Computed values

formula, theory, result
gaseous YCp2(NEt2), PBE0-D3(BJ), "shortest Y-C distance, centre to ligand 2.646 Å; upper end of the range of central Y to ligand C distances 2.676 Å; r(Y-N) between the central atom and the ligand 2.178 Å; q_IAO of the central Y 1.26 e; QTAIM atomic charge q(Y) at the central atom 2.01 e"
gaseous YCp2Br, PBE0-D3(BJ), "shortest Y-C distance, centre to ligand 2.607 Å; upper end of the range of central Y to ligand C distances 2.616 Å; r(Y-Br) between the central atom and the ligand 2.660 Å; q_IAO of the central Y 1.21 e; QTAIM atomic charge q(Y) at the central atom 1.97 e"
gaseous YCp2Me, PBE0-D3(BJ), "shortest Y-C distance, centre to ligand 2.376 Å; upper end of the range of central Y to ligand C distances 2.631 Å; q_IAO of the central Y 1.31 e; QTAIM atomic charge q(Y) at the central atom 1.97 e"
gaseous YCp3(OH2), PBE0-D3(BJ), "shortest Y-C distance, centre to ligand 2.665 Å; upper end of the range of central Y to ligand C distances 2.766 Å; r(Y-O) between the central atom and the ligand 2.474 Å; q_IAO of the central Y 1.22 e; QTAIM atomic charge q(Y) at the central atom 1.98 e"